DFT results

With DFT-PBEsol, we obtain for CuAlF5 (Immm) an average DOS within approximately ±0.2 eV of the Fermi level of 0.255 states/eV per atom, a spin polarization near the Fermi level of -99.99 % and a largest atomic spin magnetic moment of 0.761 Bohr magnetons.
Calculations on Ta5Mo (P-3m1) with r2SCAN+rVV10 yield an average DOS within approximately ±0.2 eV of the Fermi level of 1.089 states/eV per atom.
Calculations on SrZn$_3$Ga (No. 107) (+1.5% biaxial strain in the (110) plane, other dimensions held) with DFT (LDA) yield an average DOS within approximately ±0.2 eV of the Fermi level of 0.465 states/eV per atom.
Calculations on BaAuLiGe$_2$ (No. 119) with DFT-PBEsol yield an average DOS within approximately ±0.2 eV of the Fermi level of 0.409 states/eV per atom.
With revTPSS, we obtain for ordered Si$_{0.5}$Ge$_{0.5}$ (No. 119) (on the lattice of SiSn) an average DOS within approximately ±0.2 eV of the Fermi level of 0.462 states/eV per atom and an average Fermi velocity of 11.48 10⁵ m/s.
Calculations on IrAl2 (Fm-3m) (+2% uniaxial strain along [111]) with SCAN yield an average DOS within approximately ±0.2 eV of the Fermi level of 0.394 states/eV per atom, an average Fermi velocity of 8.863 10⁵ m/s, a total energy per atom referenced to zero strain of 3.347 meV/atom and a tension-positive uniaxial stress of 3.248 GPa.
With DFT-r2SCAN, we obtain for Cs$_2$Cu$_2$CrTe$_4$ (No. 12) an average DOS within approximately ±0.2 eV of the Fermi level of 0.340 states/eV per atom, a spin polarization near the Fermi level of 10.15 % and a largest atomic spin magnetic moment of 3.352 Bohr magnetons.
With DFT (LDA), we obtain for 1T-TiS$_2$ an average DOS within approximately ±0.2 eV of the Fermi level of 0.225 states/eV per atom, an average Fermi velocity of 3.830 10⁵ m/s, a Hill shear modulus of 38.86 GPa, a VRH-averaged elastic modulus E of 93.21 GPa, a second-order elastic constant C$_{11}$ of 158.0 GPa and a second-order elastic constant C$_{12}$ of 31.74 GPa.
With DFT-r2SCAN, we obtain for Mn$_2$Fe$_2$Pd$_3$ (No. 44) (remark: doubtful: it relaxed to a cell whose proportions differ from the given one's by over 8%) an average DOS within approximately ±0.2 eV of the Fermi level of 0.480 states/eV per atom, a spin polarization near the Fermi level of -42.75 % and a largest atomic spin magnetic moment of 3.982 Bohr magnetons.
Calculations on TaTi$_5$Fe$_2$ (No. 115) with DFT-r2SCAN yield an average DOS within approximately ±0.2 eV of the Fermi level of 1.278 states/eV per atom.
Calculations on TaAlGe (No. 63) with rMS-RPBEl yield an average DOS within approximately ±0.2 eV of the Fermi level of 0.273 states/eV per atom.
Calculations on Pt$_7$Pd (No. 225) (+1.5% biaxial strain in the (001) plane) with DFT (LDA) yield an average DOS within approximately ±0.2 eV of the Fermi level of 1.930 states/eV per atom.
With DFT-PBEsol, we obtain for Co$_4$Pt$_5$Cu (No. 123) (+3% biaxial strain in the (001) plane) an average DOS within approximately ±0.2 eV of the Fermi level of 1.137 states/eV per atom, a spin polarization near the Fermi level of -65.83 %, a largest atomic spin magnetic moment of 1.934 Bohr magnetons, an element-resolved orbital moment for the most magnetic element of 0.083 Bohr magnetons, a total energy per atom referenced to zero strain of 21.58 meV/atom and an average of the two in-plane principal stresses (tension taken as positive) of 8.113 GPa.
Calculations on Ti$_2$HfMoC$_4$ (No. 12) (+1.5% biaxial strain in the (001) plane, other dimensions held) with DFT-PBEsol yield an average DOS within approximately ±0.2 eV of the Fermi level of 0.336 states/eV per atom, a total energy per atom referenced to zero strain of 10.01 meV/atom and an average of the two in-plane principal stresses (tension taken as positive) of 9.831 GPa.
With SCAN, we obtain for LuNiPb (No. 186) an average DOS within approximately ±0.2 eV of the Fermi level of 0.707 states/eV per atom.
Calculations on MgLa$_2$CoO$_6$ (No. 148) (+0.8% uniaxial strain along [0001]) with DFT-PBEsol yield an average DOS within approximately ±0.2 eV of the Fermi level of 0.555 states/eV per atom, a spin polarization near the Fermi level of -99.93 %, a largest atomic spin magnetic moment of 0.733 Bohr magnetons, a total energy per atom referenced to zero strain of 0.503 meV/atom and a tension-positive uniaxial stress of 1.813 GPa.
Calculations on CoPdN$_3$ (No. 161) (on the lattice of CoPdO3) with DFT-r2SCAN yield an average DOS within approximately ±0.2 eV of the Fermi level of 0.501 states/eV per atom.
Calculations on In$_2$SnSe (No. 31) with v2-sregTM yield an average DOS within approximately ±0.2 eV of the Fermi level of 0.109 states/eV per atom.
Calculations on ordered Sb$_2$Se$_{0.5}$Te$_{2.5}$ (No. 44) with MN12-L yield an average DOS within approximately ±0.2 eV of the Fermi level of 0.636 states/eV per atom.
With DFT-PBEsol, we obtain for Pt$_2$Si$_3$ (No. 194) (+1% uniaxial strain along [11-20]) an average DOS within approximately ±0.2 eV of the Fermi level of 0.289 states/eV per atom, a total energy per atom referenced to zero strain of 0.463 meV/atom and a tension-positive uniaxial stress of 0.987 GPa.
Calculations on rutile NbO2 (P42/mnm) with vdW-DF-cx yield an average DOS within approximately ±0.2 eV of the Fermi level of 0.498 states/eV per atom.
Calculations on TiPt2Se3Te3 (P3m1) with OFR2 yield an average DOS within approximately ±0.2 eV of the Fermi level of 0.294 states/eV per atom.
With DFT-r2SCAN, we obtain for ordered Sn$_{0.25}$Ge$_{0.75}$S (No. 47) (at 1.5 GPa) an average DOS within approximately ±0.2 eV of the Fermi level of 0.026 states/eV per atom.
Calculations on TaIr (No. 63) with DFT-r2SCAN yield an average DOS within approximately ±0.2 eV of the Fermi level of 0.539 states/eV per atom, an average Fermi velocity of 3.797 10⁵ m/s, a Hill shear modulus of 103.5 GPa, a VRH-averaged elastic modulus E of 275.9 GPa, a Poisson's ratio ν$_H$ in the Hill approximation of 0.332 and a speed of sound (longitudinal, polycrystalline) of 4.671 km s⁻¹.
Calculations on HfPd$_2$In (No. 123) (-1.5% uniaxial strain along [100]) with HSEsol yield an average DOS within approximately ±0.2 eV of the Fermi level of 0.344 states/eV per atom, an average Fermi velocity of 5.415 10⁵ m/s, a total energy per atom referenced to zero strain of 0.820 meV/atom and a tension-positive uniaxial stress of -1.373 GPa.
With vdW-DF, we obtain for Ta2Ga (I4/mmm) an average DOS within approximately ±0.2 eV of the Fermi level of 0.883 states/eV per atom and an average Fermi velocity of 2.957 10⁵ m/s.
Calculations on Hf2InP (P63/mmc) with DFT-HSE06 yield an average DOS within approximately ±0.2 eV of the Fermi level of 0.217 states/eV per atom.
With DFT (LDA), we obtain for HfTa4C3N (Cm) (+0.5% uniaxial strain along [100]) an average DOS within approximately ±0.2 eV of the Fermi level of 0.431 states/eV per atom.
Calculations on AgZn$_5$ (No. 65) with MS0 yield an average DOS within approximately ±0.2 eV of the Fermi level of 0.277 states/eV per atom.
With MS1, we obtain for layered perovskite Sr$_2$RuO$_4$ (No. 139) (at 10 GPa) an average DOS within approximately ±0.2 eV of the Fermi level of 0.454 states/eV per atom.
With HISS, we obtain for Rh$_4$NiCu$_5$ (No. 156) (-0.5% biaxial strain in the (0001) plane) an average DOS within approximately ±0.2 eV of the Fermi level of 0.277 states/eV per atom, a spin polarization near the Fermi level of -10.82 % and a largest atomic spin magnetic moment of 1.418 Bohr magnetons.
With PBEsol+SOC, we obtain for Co$_3$Ni (No. 187) (+1% biaxial strain in the (0001) plane) an average DOS within approximately ±0.2 eV of the Fermi level of 0.984 states/eV per atom, a largest atomic spin magnetic moment of 1.641 Bohr magnetons and a maximum absolute site-resolved orbital moment m$_{orb}$ of 0.073 Bohr magnetons.